{"compound": "Cs2Ta3I6Cl3", "space_group": "R-3", "method": "DD-r2SCANH with spin-orbit coupling", "calculated bandgap [eV]": 2.5}
{"compound": "Sr2CeF8", "space_group": "I-42m", "method": "HSE06", "calculated smallest valence-to-conduction band separation at the same k-point [eV]": 4.97}
{"compound": "Zr6O", "space_group": "C2/m", "method": "r2SCAN", "formation energy from the elements [eV/atom]": -0.8}
{"compound": "ordered BeW0.5Mo0.5O4", "space_group": "P3221", "method": "r2SCAN+U", "magnetic moment [μ_B/atom]": 0.0}
{"compound": "LaLuO2F2", "space_group": "C2/c", "method": "HSE06", "magnetic moment [μ_B/atom]": 0.0}
{"compound": "Sr2RuN3", "space_group": "P-62m", "method": "a learned potential, on a structure that the potential relaxed and DFT didn't", "volume after relaxation with a machine-learning interatomic potential instead of DFT [Å³ per atom]": 16.62, "formation energy from a machine-learning potential on its own relaxed structure without DFT relaxation [eV/atom]": -0.282, "MLIP energy above competing phases (MLIP-relaxed structure, no DFT relaxation) [meV atom⁻¹]": 165}
{"compound": "In3GaP4", "space_group": "P-43m", "method": "an optimally tuned hybrid (PBE-based)", "tuned short-range exact-exchange mixing parameter [%]": 21.8, "spread of the Wannier function used for tuning [Å²]": 3.62}
{"compound": "Hf2ZrV3Al3", "space_group": "R-3m", "method": "r2SCAN", "average volume per atom [Å³ per atom]": 17}